Computed values

orthorhombic ruthenium ditelluride | r²SCAN | low-frequency dielectric constant 24